DFT-r2SCAN gives LaMg2Ge in P4/mmm an electrons per atom (filled shells, La 5d) of 2.9, a band centre from the Fermi level (filled shells, La 5d) of -1.83 eV, an electrons per atom (filled shells, La 4f) of 0.1, a band centre from the Fermi level (filled shells, La 4f) of -1.13 eV, an electrons per atom (filled shells, Ge 4s) of 1.5 and a band centre from the Fermi level (filled shells, Ge 4s) of -8.09 eV.
DFT-r2SCAN predicts that orthorhombic Pb2ZrF8 in Pnma has an electrons per atom (filled shells, F 2p) of 5.6 and a band centre from the valence band top (filled shells, F 2p) of -2.20 eV.
DFT-r2SCAN predicts that cubic Pr6Pd13Cd4 in Im-3m has an electrons per atom (filled shells, Pr 5d) of 2.2, a band centre from the Fermi level (filled shells, Pr 5d) of -2.53 eV, an electrons per atom (filled shells, Pd 4d) of 9.4, a band centre from the Fermi level (filled shells, Pd 4d) of -3.03 eV, an electrons per atom (filled shells, Cd 4d) of 9.9 and a band centre from the Fermi level (filled shells, Cd 4d) of -9.11 eV.
DFT-r2SCAN predicts that tetragonal Zr2CuZn in P4/mmm has an electrons per atom (filled shells, Zr 4d) of 3.4, a band centre from the Fermi level (filled shells, Zr 4d) of -1.74 eV, an electrons per atom (filled shells, Cu 3d) of 9.6, a band centre from the Fermi level (filled shells, Cu 3d) of -3.27 eV, an electrons per atom (filled shells, Zn 3d) of 9.9 and a band centre from the Fermi level (filled shells, Zn 3d) of -7.24 eV.
DFT-r2SCAN predicts that EuAuSn in Imm2 has an electrons per atom (filled shells, Eu 5d) of 1.7, a band centre from the Fermi level (filled shells, Eu 5d) of -3.20 eV, an electrons per atom (filled shells, Eu 4f) of 6.9, a band centre from the Fermi level (filled shells, Eu 4f) of -0.33 eV, an electrons per atom (filled shells, Au 5d) of 9.6 and a band centre from the Fermi level (filled shells, Au 5d) of -4.90 eV.
DFT-r2SCAN predicts that YScZnGa in F-43m has an electrons per atom (filled shells, Ga 4s) of 1.3, a band centre from the Fermi level (filled shells, Ga 4s) of -6.49 eV, an electrons per atom (filled shells, Ga 4p) of 2.7 and a band centre from the Fermi level (filled shells, Ga 4p) of -2.09 eV.
r2SCAN+U+rVV10 gives tetragonal K2AgNiBr6 in I4/m an electrons per atom (filled shells, Br 4p) of 5.6 and a band centre from the Fermi level (filled shells, Br 4p) of -2.01 eV.
DFT-r2SCAN gives monoclinic Ce2RhIr in P21/m an electrons per atom (filled shells, Ce 5d) of 2.4, a band centre from the Fermi level (filled shells, Ce 5d) of -2.60 eV, an electrons per atom (filled shells, Ce 4f) of 1.0, a band centre from the Fermi level (filled shells, Ce 4f) of -1.29 eV, an electrons per atom (filled shells, Rh 4d) of 8.2 and a band centre from the Fermi level (filled shells, Rh 4d) of -2.75 eV.
DFT-r2SCAN gives Ba6InSn2 in Immm an electrons per atom (filled shells, Sn 5s) of 1.7, a band centre from the Fermi level (filled shells, Sn 5s) of -6.44 eV, an electrons per atom (filled shells, Sn 5p) of 4.0 and a band centre from the Fermi level (filled shells, Sn 5p) of -1.06 eV.
DFT-r2SCAN predicts that TlY3O6 in R-3 has an electrons per atom (filled shells, Tl 6s) of 0.8, a band centre from the valence band top (filled shells, Tl 6s) of -5.28 eV, an electrons per atom (filled shells, Tl 6p) of 0.7, a band centre from the valence band top (filled shells, Tl 6p) of -2.74 eV, an electrons per atom (filled shells, Y 4d) of 1.2 and a band centre from the valence band top (filled shells, Y 4d) of -2.21 eV.
r2SCAN+rVV10 predicts that tetragonal ordered InTe0.5Se0.5 in I41/amd has an electrons per atom (filled shells, In 5s) of 1.4, a band centre from the Fermi level (filled shells, In 5s) of -4.75 eV, an electrons per atom (filled shells, In 5p) of 1.5, an electrons per atom (filled shells, Te 5s) of 1.7, a band centre from the Fermi level (filled shells, Te 5s) of -11.87 eV and an electrons per atom (filled shells, Te 5p) of 4.2.
DFT-r2SCAN predicts that LaPdAgSn2 in I-4m2 has an electrons per atom (filled shells, La 5d) of 2.1, a band centre from the Fermi level (filled shells, La 5d) of -1.97 eV, an electrons per atom (filled shells, La 4f) of 0.1, a band centre from the Fermi level (filled shells, La 4f) of -1.52 eV, an electrons per atom (filled shells, Pd 4d) of 9.4 and a band centre from the Fermi level (filled shells, Pd 4d) of -2.96 eV.
r2SCAN+rVV10 gives MnIn2AlSe6 in C2/c an electrons per atom (filled shells, Se 4p) of 4.6 and a band centre from the Fermi level (filled shells, Se 4p) of -2.86 eV.
r2SCAN+rVV10 gives Ce4RuAt5 in C2/m an electrons per atom (filled shells, At 6p) of 5.2 and a band centre from the valence band top (filled shells, At 6p) of -3.97 eV.
r2SCAN+U predicts that triclinic CuMn2Ti3(PO4)6 in P1 has an electrons per atom (filled shells, Cu 3d) of 9.1, a band centre from the valence band top (filled shells, Cu 3d) of -2.27 eV, an electrons per atom (filled shells, Mn 3d) of 5.1, a band centre from the valence band top (filled shells, Mn 3d) of -3.11 eV, an electrons per atom (filled shells, Ti 3d) of 1.9 and a band centre from the valence band top (filled shells, Ti 3d) of -5.68 eV.
r2SCAN+rVV10 gives triclinic C15H13Cl2NO2 in P-1 an electrons per atom (filled shells, N 2p) of 3.8, a band centre from the valence band top (filled shells, N 2p) of -5.77 eV, an electrons per atom (filled shells, Cl 3p) of 5.0 and a band centre from the valence band top (filled shells, Cl 3p) of -3.74 eV.